When tetragonal CuRu3Ta8 (#123) is calculated with MACE-MPA-0 (machine-learned potential), the frequency of the lowest Γ-point optical mode (negative values denote imaginary frequencies) is 39.66 cm⁻¹.

When cubic CuPdSc2 (#225) is calculated with vdW-DF3-opt1, the single-crystal elastic constant C44 is 48.29 GPa, the Hill-averaged Poisson ratio is 0.341, the longitudinal wave velocity of the polycrystalline aggregate is 5.115 km s⁻¹, the polycrystalline transverse sound velocity is 2.513 km s⁻¹ and the Debye temperature (elastic) is 326.7 K.

When monoclinic C8H2F4O4 (#12) (pressurized to 4.5 GPa) is calculated with r2SCAN+D3(BJ), the volume is 9.7 Å^3/atom.

When RbOsBr6 (R-3m) (at 1 GPa) is calculated with GAM, the maximum site-projected spin moment is 1.941 μB.

We ran vdW-DF-cx on monoclinic C2H4N4 (#14) and found that its calculated bandgap is 4.73 eV.

In experiments on unstrained CuGd2O4 (I4/mmm), the optical gap is 1.36 eV. When tetragonal CuGd2O4 (#139) (-2.4% [100] uniaxial strain) is calculated with OFR2, the calculated bandgap is 0.00 eV.

When La2AgHg (Fm-3m) is calculated with GGA-PBEsol, the Hill-averaged Poisson ratio is 0.394, the longitudinal wave velocity of the polycrystalline aggregate is 2.917 km s⁻¹, the polycrystalline transverse sound velocity is 1.218 km s⁻¹ and the Debye temperature (elastic) is 136.1 K.

We ran PET-OMat-S (machine-learned potential) on trigonal In2B2P3As (#156) (remark: doubtful: it includes the strain energy of another functional's geometry) and found that its formation energy is 0.09 eV/atom.

We ran HSE on tetragonal ordered Mg0.25Cd0.25Zn0.5S (#121) and found that its formation energy is -1.03 eV/atom.

We ran r²SCAN on trigonal ordered Al0.25Ga0.75As0.25Sb0.75 (#156) (+1% isotropic strain within the (0001) plane) and found that its cell parameter a is 4.297 Å, its cell length c is 13.99 Å, its density is 5.019 g/cm³, its average nearest-neighbor distance ⟨dNN⟩ is 2.596 Å, its shortest bond length from Sb to its first coordination sphere is 2.643 Å and its longest Sb–neighbour distance in the first coordination sphere is 2.681 Å.

We ran r²SCAN on Pb4CdTe5 (I4/mmm) (+2% biaxial strain in the (001) plane) and found that its volume is 34.9 Å^3/atom.

When CdTi2Mo (P4/mmm) is calculated with PET-MAD-S 1.6 (machine-learned potential), the volume is 17.2 Å^3/atom.

We ran HSE on tetragonal Al2GaZr (#123) and found that its single-crystal elastic constant C13 is 64.45 GPa, its single-crystal elastic constant C33 is 172.2 GPa, its single-crystal elastic constant C44 is 60.92 GPa, its Hill-averaged Poisson ratio is 0.266, its longitudinal wave velocity of the polycrystalline aggregate is 5.915 km s⁻¹ and its polycrystalline transverse sound velocity is 3.338 km s⁻¹.

We ran GGA-PBEsol on rhombohedral Mn2O3 (#148) and found that its net spin moment is 1.57 μB/atom.

When orthorhombic AlAuBa (#62) is calculated with MACE-MPA-0 (machine-learned potential) (remark: without LO-TO splitting), the highest Γ-point phonon frequency is 251 cm⁻¹.

We ran MACE-MPA-0 (machine-learned potential) on rhombohedral ordered Ba0.5Sr0.5Zn (#160) and found that its formation energy is -0.19 eV/atom.